Simulation summary

Formula  Symmetry  Method  Energy of mixing from Li2CN2 and Li2CP2 in the I4/mmm structure [meV/atom]
Li2CPN  Fmm2  PET-OMat-S (machine-learned potential)  60.41